F_Al in NiAl(100) (Al termination, depth 2.9 Å), off-site relaxation of F
functional: RPBE on rescaled rev-vdW-DF2 geometries
remark: the same calculation in rev-vdW-DF2 missed its lab check on pure metals
solute segregation energy (zero at the corresponding site 5.7 Å deep, negative where this site is more stable): -0.98 eV

substitutional Ir on the Si site 0.6 Å below the Ni-terminated δ-Ni₂Si(100) surface, b < a < c setting
functional: r2SCAN+rVV10 on rescaled rev-vdW-DF2 geometries
remark: the same calculation in rev-vdW-DF2 missed its lab check on pure metals
solute segregation energy (zero at the corresponding site 3.5 Å deep, negative where this site is more stable): -0.43 eV